First-principles data

We ran DFT (r2SCAN) on migration of the S interstitial in tantalum(III) nitride (space group P-62m) (S on the N site with that atom kicked out in the ground state, at the highest saddle point for 3D diffusion, where S has 5 Ta and 4 N neighbors and host N is off-lattice) (remark: rough, from a coarse k-mesh) and found that its defect relaxation volume is 21.2 Å3.

When a Zn atom (neighbours O at 2.01, 2.02, 2.03, 2.11 and 2.35 Å; nearest metal In at 2.84 Å) in a-InZnO (In:Zn = 5:1) (quenched, defect-free, sample ID 4) is calculated with r2SCAN ΔSCF (remark: not checked against measurements; a learned potential made the glass), the Zn 2p core-level binding energy shift relative to the Zn average in the defect-free film is 0.29 eV.

When a Ga atom (bonded to 4 O at 1.80 to 1.94 Å) in a-InGaZnO (In:Ga:Zn = 1:2:1) (quenched, defect-free, sample ID 8) is calculated with HSE06 on r2SCAN geometries (remark: such values missed their lab check; a learned potential made the glass), the ⁷¹Ga quadrupolar coupling constant C_Q is 17.6 MHz.

When the reaction HfI2* → HfI* + I* on Hf/N-terminated HfN(100) is calculated with r2SCAN+rVV10//rev-vdW-DF2 (remark: the same calculation in rev-vdW-DF2 missed its lab check; the saddle has no imaginary mode on a rigid slab), the E_TS − E_IS, with the adsorbed reactant as initial state is 0.70 eV.

When the reaction 1/2 S2(g) → S(surface) on Au(100) slab, initially bare, with S surface coverage of 17.8 atoms per square nanometre (1.34 nm² surface cell) is calculated with RPBE//r2SCAN+rVV10 (remark: r2SCAN+rVV10 missed its lab check; a rebuilt layer, which a real surface needn't reach), the integral reaction energy at this coverage, averaged from zero coverage is -0.59 eV and the mean reaction energy between 11.9 nm⁻² and this coverage is -0.48 eV.

When a Ga vacancy near the interface of pseudomorphic Al0.25Ga0.75N on GaN(0001) (3.6 Å into the GaN from interface 1, the Ga face, (0001), of GaN against Al0.25Ga0.75N, at a site bonded to 4 N) is calculated with hybrid DFT (HSE06) (remark: one site in one model; the defect moves or rebonds away from this site; a broken-symmetry spin state; this method missed its lab check), the effective electron correlation energy, U_eff, of the defect in charge state +2 is 0.02 eV and the effective electron correlation energy, U_eff, of the defect in charge state +1 is -0.23 eV.

We ran r2SCAN+rVV10 on polar Pca2₁ Hf0.5Zr0.5O2 with cation-site fractions of 3.12% Si and 3.12% Ce (cell relaxed to zero stress, single Hf15Zr15SiCeO64 SQS, all units switched together through Pbcm, oxygen penetrating the cation planes) and found that its mean anion displacement between the two polarization states, relative to the cations is 0.744 Å and its mean effective charge of an anion over its switching displacement is -2.04 e.

We ran r2SCAN+rVV10 on an F atom (bonded to Zr of the surface) of reacted SiMe3F (split into C3H9Si (on O) and F (on Zr)) on clean monoclinic ZrO2(-111) surface (areal coverage of 0.75 per square nanometer) (remark: other products may be lower) and found that its distance from adsorbate F to the bonded surface Zr atom is 2.06 Å and its height z (z = 0 at the top heavy atom of the adsorbate-free surface) is 0.3 Å.

When the reaction O-Mn(iPr-amd)* + H2S → O-Mn(SH)* + HiPr-amd (co-reactant's ligand exchange; following O-H* + Mn(iPr-amd)2 → O-Mn(iPr-amd)* + HiPr-amd; the grafted Mn is bonded to one O and one OH of the surface; iPr-amd = N,N'-diisopropylacetamidinato) on hydroxylated α-cristobalite SiO2(101) with 4.9 single silanols per nm² (1.63 nm² surface cell) is calculated with transition-state theory on ωB97M-V//r2SCAN+rVV10 (remark: r2SCAN+rVV10 missed its lab check on barriers; a barrierless path may exist; a lower path may exist; the products lie above the transition state), the log10 of the reaction rate per free site in s⁻¹ from the gas at 1 Torr and 100 °C is 3.5, the log10 of the reaction rate per free site in s⁻¹ from the gas at 1 Torr and 200 °C is 3.2, the log10 of the reaction rate per free site in s⁻¹ from the gas at 1 Torr and 300 °C is 3.0, the log10 of the reaction rate per free site in s⁻¹ from the gas at 1 Torr and 400 °C is 2.9, the log₁₀ of the first-order rate constant for reaction from the adsorbed state, in s⁻¹, at 100 °C is 9.1 and the log₁₀ of the first-order rate constant for reaction from the adsorbed state, in s⁻¹, at 200 °C is 9.8.

We ran PBEsol on HSE06 geometries on interstitial H (charge +1; 1.4 Å into the amorphous SiO2 from the interface; nearest its centre are H at 0.0 Å, O at 1.0 Å and O at 2.1 Å) in a stack of orthorhombic HfO2(100) film on an amorphous SiO2 substrate (remark: atoms' shifts narrowly missed their lab check; one small model of the interface) and found that its defect-induced initial-state Si 2p core-level shift for one atom 2.9 Å from the defect center is 0.60 eV, its defect-induced initial-state Si 2p core-level shift for one atom 3.0 Å from the defect center is 0.50 eV, its defect-induced initial-state O 1s core-level shift for one atom 3.0 Å from the defect center is 0.71 eV, its defect-induced initial-state Hf 4f core-level shift for one atom 3.0 Å from the defect center is 0.59 eV, its defect-induced initial-state O 1s core-level shift for one atom 3.1 Å from the defect center is 0.61 eV and its mean initial-state O 1s core-electron binding energy shift (ΔCEBE) induced by the defect on 2 atoms lying 3.2 Å from its centre, the lower in value of 2 classes at that radius is 0.25 eV.

When SiH3SiH2 on the Si-terminated (110) surface of Mo3Si precovered with 7.4 Br/nm² (surface cell area 1.35 nm²) is calculated with r2SCAN+rVV10//rev-vdW-DF2 (remark: the same calculation in rev-vdW-DF2 missed its lab check on clean surfaces; the layer rearranges into a higher form than its reference, and a lower one may exist; an adsorbed state may be short-lived; an adsorbate has partly split), the change in adsorption energy relative to the clean surface (positive = weaker binding) is 2.21 eV.

When the reaction HCOOH* → CHOH* + O* on Ru(0001) precovered with 1.3 hfac per nm² (1.59 nm² cell, hfac: hexafluoroacetylacetonate) is calculated with RPBE//rev-vdW-DF2 (remark: any barrier to entering the layer is left out), the apparent activation barrier, referenced to the gas-phase reactant is 0.79 eV.

We ran LAK with a full core hole on r2SCAN geometries on an O atom (neighbours Ga at 1.85 Å (which has 4 O), Zn at 1.99 Å (4 O), Zn at 2.00 Å (4 O), In at 2.44 Å (5 O); 1.94 Å from the defect) at an O vacancy (charge +2; the missing O was bonded to 1 In and 2 Zn; nearest metals Zn at 2.0 Å, In at 2.2 Å, Zn at 2.4 Å, Ga at 2.7 Å and Ga at 2.7 Å) in amorphous InGaZnO4 (1 eV smearing, energy calibration from the experimental ZnO peak position) (remark: such values missed their lab check; a learned potential made the glass) and found that its E_onset (O K-edge, σ = 0.25 Mb) is 532.15 eV, its centroid energy of the O K-edge absorption spectrum between 528 and 548 eV is 538.37 eV, its location of the 1st of 2 maxima in the O K-edge absorption cross-section is 535.0 eV and its absorption peak position E_peak at the O K edge (peak 2 of 2) is 540.9 eV.

We ran DFT (r2SCAN) on an O atom (bonded to 4 In; 3.80 Å from the defect) at interstitial H (charge -1; as H on metal; nearest metals In at 1.9 Å, In at 2.1 Å, In at 2.9 Å, In at 3.3 Å and In at 3.4 Å) in amorphous In2O3 (remark: such values missed their lab check; a learned potential made the glass; usually not the lowest form at this charge) and found that its NQCC C_Q for ¹⁷O is 2.31 MHz and its quadrupolar asymmetry parameter η_Q is 0.38.

We ran DD-PBE0 on HSE06 geometries on As on Si's site next to Se on Si's site in diamond cubic Si (space group Fd-3m) (charge 0, spin 1/2, about C3v symmetry, nucleus: Si with 4 Si at 2.34 to 2.36 Å, 5.8 Å from the atom with the most spin, mean of 3 alike) (remark: probably depends on the cell's size; the isotropic part lacks core polarization) and found that its isotropic hyperfine constant a(²⁹Si) is -17.9 MHz and its ²⁹Si anisotropic HFCC A_aniso (A∥ = A_iso + 2A_aniso) is -0.42 MHz.

We ran r2SCAN+rVV10 on rescaled r2SCAN geometries on the point defect He_i in vanadium disilicide (space group P6_222) (in a 1 bar helium atmosphere, barring compound formation) (remark: not checked against measurements) and found that its log₁₀ solubility of He (He/host atomic ratio) at 100 °C is -77.9, its log₁₀ solubility of He (He/host atomic ratio) at 400 °C is -45.9 and its log₁₀ solubility of He (He/host atomic ratio) at 800 °C is -31.1.